Calculated properties

Crystal, Case, Theory, Remark, Result
"thermal ALD of Co on Co(0001) from CoH(PF3)4, then H2O2", "doses: 10 Pa for 2 s then 100 Pa for 10 s, with 5 s purges", a mean-field microkinetic model on rev-vdW-DF2 (worse than guessing on published processes), "this model missed its lab check; may miss an oxide, with no Hubbard U; no growth of Co, with solid Co3O4 favoured; that may be false, as this functional puts deposition too far uphill", net Co GPC at 100 °C 0.0064 atoms/nm²; net Co GPC at 200 °C 0.00 atoms/nm²
thermal ALD process for CoSi2 with CoH(PF3)4 as the first precursor and SiH3Cl as the second reactant on Co- and Si-co-terminated CoSi2(110), "doses: 10 Pa for 2 s then 100 Pa for 10 s, with 5 s purges", a mean-field microkinetic model on rev-vdW-DF2 (worse than guessing on published processes), "this model missed its lab check; growth from the precursor alone may be false; some by-products' volatility is assumed; saturation is unsure, as dense layers rebuild the surface; no growth of CoSi2, with solid SiP favoured; that may be false, as this functional puts deposition too far uphill", net Co GPC at 200 °C 0.00 atoms/nm²; net Si GPC at 200 °C 0.0056 atoms/nm²; net Co GPC at 300 °C 0.0069 atoms/nm²; net Si GPC at 300 °C 0.014 atoms/nm²; net Co GPC at 400 °C 0.015 atoms/nm²; net Si GPC at 400 °C 0.030 atoms/nm²